We ran DFT (PBEsol) on the band of the Ga-O stretch of O bonded to Ga and Si (mixed with the Si-O stretch of O bonded to Ga and Si; one mode per cell) at the reacting site before the step O-SiH3* + H2O → O-SiH2(OH)* + H2 (earlier: SiH3(NiPr2) binds at O-H and loses NiPr2 as HNiPr2) on amorphous InGaZnO4 with 6.9 OH per nm² (1.2 nm² cell) (remark: such values missed their lab check in r2SCAN+rVV10; one small patch, and a learned potential made the glass) and found that its harmonic normal-mode frequency is 505 cm⁻¹.
When gaseous MoH(NHSi(NH2)3)(CO)5 is calculated with ωB97X-D3(BJ), the total dipole moment is 1.09 D.